Computed values

With r2SCAN ΔSCF on r2SCAN+rVV10 geometries, we obtain for a surface Pd atom (bonded to 9 Pd, and to I of the adsorbate; level with the adsorbate-free surface's top heavy atom; one of 6 alike) beside reacted SiH2I2 (split into SiH (on Pd), H (on Pd) and 2 × I (on Pd)) on clean Pd(111) surface (adsorption density 0.95 nm⁻²) (remark: its lab check passed, but had no case like this; other products may be lower) an EB(Pd 3d5/2) (EF = 0, calibrated to one experimental line) of 335.11 eV, a XPS chemical shift of Pd 3d5/2 from the substrate component of 0.02 eV, a ΔBE_initial(Pd 3d5/2) vs. substrate peak of -0.17 eV and a core-hole screening contribution to the Pd 3d5/2 BE shift relative to the substrate signal of 0.19 eV.